DFT results

Q: What does r2SCAN meta-GGA give for a Zn atom (bonded to 3 O; to 4 O without the defect; 2.20 Å from the defect) at an O vacancy (charge 0; the missing O was bonded to 1 Ga and 2 Zn; nearest metals Zn at 1.3 Å, Ga at 1.6 Å, Zn at 2.2 Å, Zn at 3.4 Å and Ga at 3.4 Å) in gallium zinc oxide (amorphous, 1 Ga per 2 Zn) (remark: not checked against measurements; a learned potential made the glass; with the core hole its sign may differ)?
A: The ΔEB(Zn 1s, initial state) with respect to the pristine-film Zn average is 0.99 eV and the ΔEB(Zn 1s, initial state) with respect to the same site in the defect-free cell is 1.04 eV.

Q: What does r2SCAN-D4/SMD//B3LYP-D4 with no outer waters give for the aqueous conversion of [Ru(C6H4O2)2(OH)(H2O)]²⁻ (octahedral, doublet, ligand bound by 4 phenolic O) to [Ru(C6H4O2)2(OH)(H2O)2]²⁻ (octahedral, doublet, ligand bound by 3 phenolic O) (balanced by liquid water; ligand, in any protonation state: catecholate) (remark: not checked against measurements)?
A: The standard Gibbs energy change at 25 °C is 34.1 kJ/mol.

Q: What does HSE06 on r2SCAN geometries give for an O atom (bonded to 2 Ga and 2 Zn; 2.71 Å from the defect) at an O vacancy holding one H (charge -1; as H on metal; the missing O was bonded to 2 Ga and 1 Zn; nearest metals Zn at 1.7 Å, Ga at 1.7 Å, Ga at 2.1 Å, Zn at 3.4 Å and Ga at 3.5 Å) in gallium zinc oxide (amorphous, 1 Ga per 1 Zn) (remark: such values missed their lab check; a learned potential made the glass; metals trap two of the electrons)?
A: The ¹⁷O quadrupolar coupling constant C_Q is -2.59 MHz.

Task: estimate the ωB97X-D3(BJ) result for the GeH2Cl2 + BH3 → GeH3Cl + BH2Cl ligand-exchange transition state in the gas phase (singlet PES).
Answer: distance between the Ge and Cl atoms of the bond being broken 2.35 Å, MBO of the breaking Ge–Cl bond 0.58, distance between the B and H atoms of the bond being broken 1.25 Å, MBO of the breaking B–H bond 0.63, Ge···H separation in the nascent bond 1.86 Å and Mayer bond order of the incipient Ge···H bond 0.31